DFT results

- GaAl<sub>3</sub>O<sub>6</sub> (R32): r²SCAN (remark: doubtful: it includes the strain energy of another functional's geometry) ΔE<sub>f</sub> -3.04 eV per atom
- Ca<sub>2</sub>BiNbO<sub>6</sub> (Amm2): AM05 ΔE<sub>f</sub> -2.42 eV per atom